Simulation summary

Q: What does DD-PBE0 give for NaSrTiNbO6 [F-43m]?
A: The calculated min. direct gap is 3.104 eV.

Task: estimate the PBEsol result for AgInTe₂ [I-42d, #122] (+0.5% isotropic strain within the (100) plane).
Answer: energy relative to the unstrained structure 0.210 meV/atom and mean in-plane normal stress in the tension-positive convention 0.206 GPa

Q: What does rev-vdW-DF2 give for Nb₂CSe₂ [R-3m, #166] (+1% isotropic strain within the (0001) plane)?
A: The average volume per atom is 17.5 Å³ per atom.

Q: What does HSEsol give for V₂AlN [P6₃/mmc, #194] (keeping the Ti₂AlN lattice)?
A: The calculated bandgap energy is 0.00 eV.

As measured, Co0.6Ni0.4 (alloy, Fm-3m) has a saturation moment per atom of 1.33 μB.
Task: estimate the MVS result for Ni2Co3 [I4/mmm].
Answer: net spin moment 1.38 μ_B/atom

Task: estimate the PET-MAD-S 1.6 (machine-learned potential) result for BaMg₂Si₂O₇ [C2/c, #15] (+4.5% isotropic strain within the (001) plane) (remark: without LO-TO splitting).
Answer: maximum zone-center phonon frequency (no LO-TO splitting) 1028 1/cm

Experiment gives unstrained V3Au (A15, Pm-3n) a band gap of 0 eV (a metal, no gap).
Task: estimate the LDA result for A15 V₃Au (under uniaxial strain of +1% in the [001] direction).
Answer: calculated bandgap energy 0.00 eV

Q: What does MACE-MPA-0 (machine-learned potential) give for BaCuZn₂ [R3m, #160] (remark: without LO-TO splitting)?
A: The maximum zone-center phonon frequency (no LO-TO splitting) is 169 1/cm.